Calculated properties

compound  case  functional  remark  result
AlCl3 adsorbed on amorphous Si3N4 with 4.3 NH2 and 4.3 NH per nm²  coverage 0.86 per nm², intact  r²SCAN+rVV10  one small patch, and a learned potential made the glass; the surface is metastable, as it has a lower form  net charge of the adsorbed species by Bader partitioning -0.03 e; ΔE_vac on adsorption 1.58 eV
EtOH adsorbed on TiN(111), with a full layer of O in the places of the next N  coverage 1.08 × 10¹⁴ cm⁻², molecular state  r²SCAN+rVV10  an idealized termination  net charge of the adsorbed species by Bader partitioning 0.10 e; work function change upon adsorption -1.43 eV
SiClF adsorbed on Si-terminated C54-TiSi2(111)  -  rev-vdW-DF2  -  net charge of the adsorbed species by Bader analysis -0.27 e; change in work function due to adsorption of one adsorbate per 1.36 nm² 0.24 eV; highest harmonic vibrational frequency of the adsorbate 798 cm^-1
CHCC adsorbate on Ni(111)  -  rev-vdW-DF2  -  net charge of the adsorbed species by Bader analysis -0.79 e; change in work function due to adsorption of one adsorbate per 0.85 nm² -0.25 eV; highest harmonic vibrational frequency of the adsorbate 3033 cm^-1
SiPh(OMe)3 adsorbed on amorphous SiO2 with 2.1 OSiMe3 and 2.1 OH per nm²  coverage 0.69 × 10¹⁴ cm⁻², molecular state  r²SCAN+rVV10  distant slab atoms move, so it may depend on the cell's size; one small patch, and a learned potential made the glass; the surface is metastable, as it has a lower form  net charge of the adsorbed species by Bader partitioning 0.03 e; ΔE_vac on adsorption -0.35 eV
adsorbed cyclo[CH₂CH₂CHCHCH] on the Si-terminated TaSi₂(101̄2) surface  -  rev-vdW-DF2  -  net charge of the adsorbed species by Bader analysis -1.31 e; change in work function due to adsorption of one adsorbate per 1.53 nm² -0.54 eV; highest harmonic vibrational frequency of the adsorbate 3000 cm^-1
atomic hydrogen adsorbed on ruthenium (0001) with silicon preadsorbed at 15.7 atoms/nm²  periodic surface cell of 1.59 square nanometres  rev-vdW-DF2  the search may have missed a lower arrangement of the layer  net charge of the adsorbed species by Bader analysis -0.60 e; adsorption-induced work function change -0.09 eV; highest harmonic vibrational frequency of the adsorbate 2057 cm^-1
SiFI₂(ads) on PtSi(011) (b < a < c setting) with outermost Si layer  -  rev-vdW-DF2  -  net charge of the adsorbed species by Bader analysis -0.15 e; change in work function due to adsorption of one adsorbate per 1.58 nm² -0.03 eV; highest harmonic vibrational frequency of the adsorbate 830 cm^-1
trifluoroacetylacetone (enol) adsorbed on bare cubic TaN(100), distorted  coverage 0.65 × 10¹⁴ cm⁻², molecular state  r²SCAN+rVV10  the thin slab distorts; the surface is metastable, as it has a lower form  net charge of the adsorbed species by Bader partitioning -1.28 e; work function change upon adsorption 0.27 eV
SiMeCl3 adsorbed on bare Rh(111)  coverage 1.01 per nm², intact  r²SCAN+rVV10  at best metastable, as a reacted form is lower in r2SCAN+rVV10  net charge of the adsorbed species by Bader partitioning 0.03 e; work function change upon adsorption -0.87 eV
PF3 adsorbed on Mo(110) precovered with 6.8 O per nm²  1.75 nm² cell  rev-vdW-DF2  -  net charge of the adsorbed species by Bader analysis -0.25 e; adsorption-induced work function change 0.16 eV; highest harmonic vibrational frequency of the adsorbate 800 cm^-1
CHNH₂ on Al/Rh-terminated RhAl(110)  -  rev-vdW-DF2  -  net charge of the adsorbed species by Bader analysis 0.10 e; change in work function due to adsorption of one adsorbate per 1.01 nm² -1.07 eV; highest harmonic vibrational frequency of the adsorbate 3460 cm^-1
CH₃CCHC(CH₂)O(ads) on NiSi₂(111) with Si termination  -  rev-vdW-DF2  -  net charge of the adsorbed species by Bader analysis -2.20 e; change in work function due to adsorption of one adsorbate per 1.15 nm² -0.27 eV; highest harmonic vibrational frequency of the adsorbate 3003 cm^-1
CF₃COOH on an unpassivated Si(100) wafer surface, p(2×2) with buckled dimers  coverage 0.85 × 10¹⁴ cm⁻², molecular state  r²SCAN+rVV10  at best metastable, as a reacted form is lower in r2SCAN+rVV10  net charge of the adsorbed species by Bader partitioning -1.50 e; ΔE_vac on adsorption 0.10 eV
Pt(MeCp)Me3 adsorbed on a free monolayer of MoS2, with one top S in 16 missing  coverage 0.72 × 10¹⁴ cm⁻², molecular state  r²SCAN+rVV10  a bond of the surface opens  net charge of the adsorbed species by Bader partitioning 0.00 e; ΔE_vac on adsorption -0.14 eV
BF₃(ads) on clean W(110)  coverage 0.88 × 10¹⁴ cm⁻², molecular state  r²SCAN+rVV10  -  net charge of the adsorbed species by Bader partitioning -0.86 e; work function change upon adsorption 0.04 eV